Calculated properties

DFT (PBEsol) gives Hf3Si3N8 (R3) an average electron effective mass of 1.00 mₑ.
PBE+D3 predicts that B2NP (Cmm2) has an average electron effective mass of 0.43 mₑ.
DFT (PBEsol) gives GaInO3 (R32) (+1.5% uniaxial strain along [0001]) an average electron effective mass of 0.18 mₑ.
GLLB-SC gives YGe2SbTe5 (P3m1) (at 2 GPa) an average electron effective mass of 0.37 mₑ.